Simulation summary

2H-WSSe in P6$_{3}$mc, 2D form, 1-layer slab
functional: PBE+D3(BJ)
E$_{form}$: -0.63 eV per atom

Hf$_{2}$ZrTiS$_{8}$ in C2/m
functional: PBE+D3(BJ)
hole conductivity effective mass (directional harmonic mean): 0.587 m_0

Hf2TaC3 in I4/mmm, (001) surface, 13.7 Å film
functional: DFT (PBE)
average nearest-neighbor distance: 2.220 Å
distance between the top and bottom atomic planes of the slab: 11.35 Å
separation of the closest pair of atoms: 2.178 Å

In2Ga3AlSb6 in Cm
functional: MACE-MPA-0+D3(BJ) (machine-learned potential)
VRH shear modulus G: 23.32 GPa
aggregate Young's modulus Y (VRH): 60.86 GPa
max. Γ phonon freq. (computed cell): 300.1 1/cm
Poisson's ratio from the Hill-averaged bulk and shear moduli: 0.305
estimated Vickers hardness (empirical correlation): 3.522 GPa
v$_{L}$ (polycrystal): 3.913 km s⁻¹

ScMnNi$_{2}$P$_{2}$(010) slab in Pmc2$_{1}$, slab thickness = 6.9 Å
functional: DFT (PBE)
remark: doubtful: it includes the strain energy of another functional's geometry
surface energy: 1.78 J/m2

L11 NiCu(11$\bar{2}$0) slab, slab thickness = 4.9 Å
functional: EAM (force field)
surface energy: 1.86 J/m2

quartz-type GeO$_{2}$(10$\bar{1}$1) slab, slab thickness = 10.5 Å
functional: DFT (PBE)
ionization energy: 7.59 eV

ordered Hf$_{0.5}$Zr$_{0.5}$Au$_{2}$(100) slab in C2/m, slab thickness = 8.7 Å
functional: DFT (PBE)
density of states within about 0.2 eV of the Fermi energy: 0.764 states/eV per atom

W4SeS7, neutral S vacancy (site 3 of 3) in a sheet, 36-atom cell
functional: DFT (r2SCAN)
computed largest energy gap near the Fermi level: 1.368 eV
computed HOMO-LUMO gap: 1.368 eV

PbSnI6 in R3
functional: r2SCAN+rVV10
computed smallest direct gap: 0.903 eV

CoNiCu in I4mm
functional: SCAN
density of states within about 0.4 eV of the Fermi energy: 0.799 states/eV per atom
spin polarization ratio near the Fermi energy: -60.31 %
maximum local spin moment: 1.931 μB

Ta$_{2}$Nb$_{2}$CN$_{3}$(010) slab in C2/m, slab thickness = 4.5 Å
functional: DFT (r2SCAN)
computed bandgap: 0.00 eV

SnGe$_{2}$SiO$_{8}$ in P$\bar{1}$
functional: DFT (PBEsol)
bulk modulus K: 232 GPa

BaPtSi3 in I4mm, neutral Ba vacancy, 25-atom cell
functional: optB88-vdW
density of states within about 0.4 eV of the Fermi energy: 0.351 states/eV per atom

corundum-type In$_{2}$O$_{3}$(0001) slab in R$\bar{3}$c, slab thickness = 12.3 Å
functional: HSE06@PBE
computed smallest direct gap: 2.683 eV
expt.: bulk In2O3 (cubic, Ia-3): band gap = 2.8 eV (direct)

Cu$_{2}$TlTe$_{2}$ in I4/mmm, neutral Tl antisite on the Te site, pure-element reservoirs, 25-atom supercell
functional: BLYP
remark: doubtful: it includes the strain energy of another functional's geometry
E$_{form}$: 0.71 eV